* diamond cubic Si (Fd-3m), B on Si's site next to interstitial Cr, charge +1, spin 2, about Cs symmetry, nucleus: Si with 4 Si at 2.35 to 2.45 Å and 1 Cr at 2.50 Å, 2.5 Å from the atom with the most spin: PBEsol on HSE06 geometries (remark: the isotropic part lacks core polarization) A_iso(²⁹Si) 3.79 MHz, ²⁹Si dipolar hyperfine coupling T (A∥ = a_iso + 2T) 1.50 MHz